At the r²SCAN level, La3Zr2TaN6 in C2/m, No. 12 shows a ρ × λ (worst axis) of 15.9 ×10⁻¹⁶ Ω m².
At the r²SCAN level, Li3Al(BO3)2 in P-1 shows a pressure coefficient of the band gap dE_g/dP of 87.8 meV/GPa, a calculated band gap volume deformation potential of -5.14 eV, a calculated hydrostatic deformation potential of the lowest direct gap (dE/d ln V) of -5.39 eV and an inverse volume compressibility of 58.5 GPa.